Calculated properties

PBEsol+DMFT run on Fe3Ni4 (space group Immm, orthorhombic) finished: maximum PM-phase persistent d-shell moment = 2.298 Bohr magnetons, largest instantaneous d-shell moment m_inst = 2.618 Bohr magnetons
DFT-PBEsol run on Ba3CaMg (space group Cmcm, orthorhombic), (001) slab, thickness t = 12.5 Å finished: average DOS within approximately ±0.2 eV of the Fermi level = 1.611 states/eV per atom
DFT-HSE06 run on AsSeCl, neutral selenium-on-chlorine antisite defect in a sheet, 36-atom supercell, referenced to the pure elements (remark: doubtful: it includes the strain energy of another functional's geometry) finished: defect formation energy = 1.3 eV
DFT-HSE06 run on BaCu3O4 (space group Cmmm, orthorhombic), bismuth-for-copper substitution (site 1 of 2), 8.33% Bi-doped (remark: doubtful) finished: M_tot per cell = 4 Bohr magnetons, max. atomic spin moment ms = 0.643 Bohr magnetons